## bare (1-102) surface of α-Al2O3, surface Al atom (bonded to 5 O; 0.4 Å below the surface's top heavy atom; one of 10 alike)
PBEsol ΔSCF on r²SCAN+rVV10 geometries results
XPS chemical shift of Al 2p3/2 from the substrate component: 0.40 eV